pristine TiN(100), surface Ti atom (bonded to 5 N, and to Cl of the adsorbate; level with the adsorbate-free surface's top heavy atom; one of 5 alike) beside the adsorbed product of the step MoCl5 → MoCl4* + Cl*, coverage 0.86 per nm² by r2SCAN ΔSCF on r2SCAN+rVV10 geometries (remark: its lab check passed, but had no case like this; the product may have lower forms) => Ti 2p3/2 chemical shift referenced to the substrate's own Ti 2p3/2 line -0.29 eV, Ti 2p3/2 initial-state shift vs. the substrate line 0.38 eV, final-state contribution to the Ti 2p3/2 core-level shift relative to the substrate peak -0.67 eV
bare C54-TiSi2(001), surface Ti atom (bonded to H and 8 Si, and to Si of the adsorbate; 0.1 Å above the adsorbate-free surface's top heavy atom; one of 3 alike) beside intact adsorbed Si2H6, coverage 0.64 per nm² by PBEsol ΔSCF on r2SCAN+rVV10 geometries (remark: its lab check passed, but had no case like this; the thin slab distorts; the surface is metastable, as it has a lower form; partly dissociated, with a bond stretched by over 18%; at best metastable, as a reacted form is lower) => Ti 2p3/2 chemical shift referenced to the substrate's own Ti 2p3/2 line 0.48 eV